Computed values

Q: What does r2SCAN+rVV10//rev-vdW-DF2 give for CH3C(O)CHC(O)CH3(a) + O(a) → CH<sub>3</sub>C(O)CHC(CH<sub>2</sub>)O(a) + OH(a) on the Ru(0001) slab (acac: acetylacetonate) (remark: not checked against measurements)?
A: The ΔE<sub>rxn</sub> (species adsorbed separately) is 0.09 eV.

Task: estimate the r2SCAN+rVV10//rev-vdW-DF2 result for the reaction CCHCHCO* → CCCHCO* + H* on Mo(110) (remark: not checked against measurements).
Answer: ΔE<sub>rxn</sub> (species adsorbed separately) 0.01 eV